First-principles data

Within HSE06, rhombohedral ordered Cd₀.₈Hg₀.₂S [R3m] is found to have a calculated Eg of 1.52 eV.